First-principles data

Compound  Symmetry  System  Functional  Remark  Result  observed
SrYPb6  Fm-3m  neutral Sr vacancy, 32-atom cell, from the pure elements  LDA  doubtful: it includes the strain energy of another functional's geometry  energy of formation 2.45 eV  -
NbWS2Se2  P3m1, no. 156  neutral native W interstitial, 48-atom cell  optB88-vdW  -  DOS within ~0.4 eV of E_F 0.464 states/eV per atom  -
ordered ZnS0.8Te0.2  I-4, no. 82  (100) surface plane, 13.0 Å film  HISS  -  E_vac − E_VBM 6.62 eV  -
MgLa2  Fmmm, no. 69  -  BLYP  -  computed bandgap 0.00 eV  -
La3Cu4Zn7  C2/m, no. 12  neutral missing Zn atom (next to 3 Cu and 5 Zn), 28-atom cell, from the pure elements  PBEsol  doubtful: it relaxed to a cell whose proportions differ from the given one's by over 8%  energy of formation 1.42 eV  -
FePd4  I4/m, no. 87  (110) surface plane, 12.9 Å film  optPBE-vdW  -  computed bandgap 0.00 eV  -
hexagonal LaBr3  P63/m  (0001) surface, 15.6 Å film  HSE06  -  E_vac − E_VBM 7.28 eV  -
Zr4CuN2  P21/m, no. 11  -  HISS  -  DOS within ~0.4 eV of E_F 0.298 states/eV per atom  -
NaHF2  R-3m  Pb substituting for Na, 1 in 8  mBJ  -  total magnetization of the cell 1 μ_B; maximum local spin moment 0.374 μ_B  -
Co2Pt5Ni3  C2/m, no. 12  -  PET-OMat-S (machine-learned potential)  -  V/N 13.4 Å³ per atom  -
LaPtAu3  Imm2, no. 44  -  HSE06  -  V/N 21.2 Å³ per atom  -
Pu2Ni2In  P4/mbm, no. 127  (100) surface plane, 7.1 Å film  HSE06  not the ground state  DOS within ~0.2 eV of E_F 0.474 states/eV per atom; spin polarization around the Fermi energy 23.95 %; maximum local spin moment 4.843 μ_B  -
mu-phase Ta7Ni6  -  (10-11) surface plane, 4.2 Å film  HSE06  -  computed bandgap 0.00 eV  -
ZrSiO4  I41/amd  Au substituting for Zr, 1 in 6  HSE06  doubtful: the run may have ended in a false, metastable or unconverged electronic or spin state  computed electronic gap between occupied and empty levels 0.000 eV; total magnetization of the cell 0.500 μ_B; maximum local spin moment 0.268 μ_B  -
Ge6SnSe8  R-3, no. 148  free-standing 2D crystal, 1 layer  HISS  -  computed minimum vertical band gap 1.568 eV; harmonic average of the effective mass of holes over crystal directions 0.517 mₑ  -
MnCu2Al Heusler alloy  Fm-3m  -  r2SCAN  -  DOS within ~0.2 eV of E_F 0.305 states/eV per atom; mean carrier speed at the Fermi energy 8.466 10⁵ m/s; spin polarization around the Fermi energy -9.19 %; maximum local spin moment 3.830 μ_B  ordered moment 4 μB (Heusler, for Mn)
SrCuZn3  Cmcm, no. 63  -  r2SCAN+D3(BJ)  -  V/N 19.0 Å³ per atom  -
AlB4P3As2  R3m  N substituting for As (4-fold site), 1 in 14  GW (G0W0 from r2SCAN)  -  computed largest E_g near the Fermi energy 0.808 eV; computed electronic gap between occupied and empty levels 0.808 eV  -
NbPdGa  I4mm, no. 107  -  PBEsol  -  DOS within ~0.2 eV of E_F 0.390 states/eV per atom; mean carrier speed at the Fermi energy 5.029 10⁵ m/s; G_VRH 76.90 GPa; Hill Young's modulus E_H 202.9 GPa; stiffness matrix element C11 278.9 GPa; stiffness matrix element C12 124.5 GPa  -
ScZr5Zn4  P4/mmm, no. 123  (110) surface plane, 4.6 Å film  r2SCAN  -  DOS within ~0.2 eV of E_F 1.048 states/eV per atom  -
VMoFe2  P4/mmm, no. 123  (110) surface plane, 7.7 Å film  optB86b-vdW  -  E_vac − E_F 4.81 eV  -
chalcopyrite CdSiAs2  -  substitutional Cl impurity at the As site, 1 in 16  PET-OMAD-S (machine-learned potential)  -  substitution energy 0.32 eV  -
Ga4SiGeTe2  I-4  -  r2SCAN  -  incompressibility 55 GPa  -
CaPt3P  I4mm, no. 107  neutral native P interstitial, 25-atom cell  PBEsol  -  DOS within ~0.4 eV of E_F 0.435 states/eV per atom  -
MgZnF2  R-3m  -  r2SCAN  -  V/N 16.1 Å³ per atom  -
Ca3Ir2Ga  R-3c  Si substituting for Ga, 1 in 4  r2SCAN  -  substitution energy -0.60 eV  -
Ag2CdSnSTe3  Cm, no. 8  substitutional Zn impurity at the Cd site, 1 in 4  r2SCAN  -  lattice parameter along the a axis 8.700 Å; b-axis lattice constant 8.905 Å; lattice parameter c 7.687 Å; average distance from the impurity site to the 4 nearest atoms 2.625 Å; ΔV/V (per-atom volumes) -1.389 %  -
CdTe  P42/mnm  (101) surface, 11.9 Å film  vdW-DF-cx  doubtful: it includes the strain energy of another functional's geometry  surface formation energy 0.33 J m⁻²  -
NbW3Co4Ge4  Pm, no. 6  -  PBEsol  -  DOS within ~0.4 eV of E_F 0.709 states/eV per atom  -
CoGa2Al6  P-62m, no. 189  -  r2SCAN+rVV10  -  DOS within ~0.2 eV of E_F 0.243 states/eV per atom  -
Sr3TaAl2O9  P-3m1, no. 164  substitutional Hf impurity at the Sr site (site 2 of 2), 1 in 9  r2SCAN  -  lattice parameter along the a axis 5.425 Å; lattice parameter c 6.738 Å; ΔV/V (per-atom volumes) -0.841 %  -
Y4Zn3Al  R-3m, no. 166  -  LDA  doubtful: it includes the strain energy of another functional's geometry  E_f -0.38 eV atom⁻¹  -